Simulation summary

Calculations on GaAlSb2 [I-42d, No. 122] (carriers: electrons) with a thermal average over PBEsol's bands (fitted to HSE06's, with spin-orbit coupling) yield a m*_cond (electrons, HSE06 bands) of 0.193 m₀.

Calculations on YInN2 [R-3m, No. 166] (carriers: electrons) with a thermal average over PBEsol's bands (fitted to HSE06's) yield a m*_cond (electrons, HSE06 bands) of 0.213 m₀.

Calculations on GeBr4 [P2_1/c, No. 14] with a thermal average over PBEsol's bands (fitted to HSE06's, with spin-orbit coupling) (remark: not converged) yield a m*_cond (electrons, HSE06 bands) of 1.798 m₀.

With a thermal average over PBEsol's bands (fitted to HSE06's), we obtain for Ba2CuBi [Fm-3m, No. 225] (carriers: electrons) a m*_cond (electrons, HSE06 bands) of 0.172 m₀.

Calculations on LiAsO3 [R3c, No. 161] (carriers: electrons) with a thermal average over PBEsol's bands (fitted to HSE06's) yield a m*_cond (electrons, HSE06 bands) of 0.619 m₀.

With a thermal average over PBEsol's bands (fitted to HSE06's), we obtain for HgZn3BeSe5 [P1, No. 1] (carriers: electrons) a m*_cond (electrons, HSE06 bands) of 0.158 m₀.

Calculations on Cu2Al2Te3Se [C2] with a thermal average over PBEsol's bands (fitted to HSE06's, with spin-orbit coupling) yield a m*_cond (electrons, HSE06 bands) of 0.210 m₀.

With a thermal average over PBEsol's bands (fitted to HSE06's), we obtain for Zn2BeSe3 [Cmc2_1, No. 36] (carriers: electrons) a m*_cond (electrons, HSE06 bands) of 0.185 m₀.

With a thermal average over PBEsol's bands (fitted to HSE06's), we obtain for CuHgZnAlS4 [I-4] (carriers: electrons) a m*_cond (electrons, HSE06 bands) of 0.222 m₀.

With a thermal average over PBEsol's bands (fitted to HSE06's), we obtain for α-PbO2-type SnO2 (carriers: electrons) a m*_cond (electrons, HSE06 bands) of 0.225 m₀.

Calculations on ZnGe4Te5 [P3m1, No. 156] (carriers: electrons) with a thermal average over PBEsol's bands (fitted to HSE06's, with spin-orbit coupling) yield a m*_cond (electrons, HSE06 bands) of 0.232 m₀.

Calculations on BaMg2BiSb [P3m1, No. 156] (carriers: electrons) with a thermal average over PBEsol's bands (fitted to HSE06's, with spin-orbit coupling) yield a m*_cond (electrons, HSE06 bands) of 0.354 m₀.

With a thermal average over PBEsol's bands (fitted to HSE06's), we obtain for A-La2O3 (carriers: electrons) a m*_cond (electrons, HSE06 bands) of 1.250 m₀.

Calculations on MgHgO2 [R-3m] (carriers: electrons) with a thermal average over PBEsol's bands (fitted to HSE06's, with spin-orbit coupling) yield a m*_cond (electrons, HSE06 bands) of 0.450 m₀.

With a thermal average over PBEsol's bands (fitted to HSE06's, with spin-orbit coupling), we obtain for K2Ge2O3 [I2_13, No. 199] (carriers: both) a m*_cond (electrons, HSE06 bands) of 1.225 m₀.

With a thermal average over PBEsol's bands (fitted to HSE06's, with spin-orbit coupling), we obtain for Mg3HgTe4 [I-42m, No. 121] (carriers: electrons) a m*_cond (electrons, HSE06 bands) of 0.190 m₀.

Calculations on SrAl2C2 [P-3m1] (carriers: electrons) with a thermal average over PBEsol's bands (fitted to HSE06's) yield a m*_cond (electrons, HSE06 bands) of 0.367 m₀.

With a thermal average over PBEsol's bands (fitted to HSE06's), we obtain for NbFeSb [F-43m] (carriers: electrons) a m*_cond (electrons, HSE06 bands) of 0.335 m₀.

With a thermal average over PBEsol's bands (fitted to HSE06's), we obtain for BeAl2C2 [I-42d, No. 122] (carriers: electrons) a m*_cond (electrons, HSE06 bands) of 0.282 m₀.

With a thermal average over PBEsol's bands (fitted to HSE06's), we obtain for AlSiCN [P3m1, No. 156] (carriers: electrons) a m*_cond (electrons, HSE06 bands) of 0.428 m₀.

Calculations on CsNdO2 [P63/mmc] (carriers: electrons) with a thermal average over PBEsol's bands (fitted to HSE06's) yield a m*_cond (electrons, HSE06 bands) of 0.518 m₀.

With a thermal average over PBEsol's bands (fitted to HSE06's), we obtain for 1T-HfS2 [P-3m1] (carriers: electrons) a m*_cond (electrons, HSE06 bands) of 0.630 m₀.

With a thermal average over PBEsol's bands (fitted to HSE06's), we obtain for KYTe2 [R-3m, No. 166] (carriers: electrons) a m*_cond (electrons, HSE06 bands) of 0.522 m₀.

With a thermal average over PBEsol's bands (fitted to HSE06's), we obtain for LiHoS2 [Fd-3m] a m*_cond (electrons, HSE06 bands) of 0.460 m₀.